According to r²SCAN+rVV10, (0001)-oriented wurtzite Al$_{0.67}$Sc$_{0.33}$N between shorted (111)-oriented aluminum electrodes (10 cation planes thick, ordered alloy with zigzag chains of the rarer cation, fcc Al strained to fit the film, abrupt single-domain model) (remark: not checked against measurements; an electrode reconstructed) has an out-of-plane polarization ratio P$_{mid}$-film/P$_{bulk}$ of 101 %.
At the r²SCAN+rVV10 level, (0001)-oriented wurtzite GaN between shorted (111)-oriented gold electrodes (8 cation planes thick, fcc Au strained to fit the film, abrupt single-domain model) (remark: not checked against measurements) shows an out-of-plane polarization ratio P$_{mid}$-film/P$_{bulk}$ of 98 %.
At the r²SCAN+rVV10 level, an MFM capacitor of tetragonal (P4mm) BaTiO$_3$ (001) with its Ru-terminated RuAl(001) top and bottom electrodes shorted (16 cation planes thick, ending in TiO2 below and BaO above, CsCl-type RuAl strained to fit the film, abrupt single-domain model, polarized away from the top interface) (remark: not checked against measurements; the electrode is strained by up to 5.9%; carriers spilled into the film in r2SCAN+rVV10, so barriers and fields reflect a pinned band edge, not the interface) shows an out-of-plane polarization ratio P$_{mid}$-film/P$_{bulk}$ of 97 %.
According to r²SCAN+rVV10, a tetragonal BaTiO$_3$(001) film (space group P4mm) between two short-circuited SrO-terminated SrRuO$_3$(001) electrodes (17 cation planes thick, ending in TiO2, cubic perovskite SrRuO3 strained to fit the film, abrupt single-domain model, with Zr in place of all the outermost cations at its top interface, polarized toward the top interface) (remark: not checked against measurements) has an out-of-plane polarization ratio P$_{mid}$-film/P$_{bulk}$ of 82 %.